Calculated properties

At the HSE12s level, a (0001) film of Mg3Bi2 (about 14 Å thick, with As for the outermost Bi) shows a theoretical band gap of 0.7 eV.
In experiments on InN (wurtzite, P63mc), the band gap is 0.7 eV (298 K, approximate). At the rSCAN level, B1 indium nitride shows a theoretical band gap of 0.4 eV.
According to HSE06, CoRu₂ (space group P3̄m1) has a theoretical band gap of 0.0 eV.
According to SG4, YAsO(100) (space group Imm2) (film 9.8 angstroms in thickness) has a theoretical band gap of 0.0 eV.
At the LDA+SOC level, a (0001) film of Pt3Zn2 (about 11 Å thick ({111} on the underlying cubic axes), with Ir for the outermost Pt) shows a theoretical band gap of 0.0 eV.
According to SOGGA, Ga₃InPAs₃(112̄0) (space group R3m) (film 10.1 angstroms in thickness) has a theoretical band gap of 0.8 eV.
At the HSE12s level, Ca2YGa6 (space group P6/mmm) shows a theoretical band gap of 0.0 eV.
At the r2SCAN level, the (001) surface of ScIrO4 (space group P21/c) (7.0 Å film) (remark: doubtful: the gap is so narrow that the bands may be crossed or inverted) shows a theoretical band gap of 0.1 eV.